First-principles data

## gas-phase ion-pair formation e⁻ + Ga(SiMe3)Cl2 → GaCl2⁻ + SiMe3⁺ + e⁻
B2GP-PLYP-D3(BJ)//ωB97X-D3(BJ) results
remark: not checked against measurements
thermodynamic threshold (T = 0 K): 6.31 eV

## gaseous AuMe(N2)
PBE0-D3(BJ) results
molecular dipole moment: 1.92 D
HOMO energy, E_HOMO: -7.23 eV
theoretical HOMO/LUMO gap, ΔEH-L: 5.49 eV
zero-point vibrational energy: 114.5 kJ/mol
S⦵(298 K): 316 J/(mol K)
harmonic wavenumber of the strongest infrared band: 2431 cm-1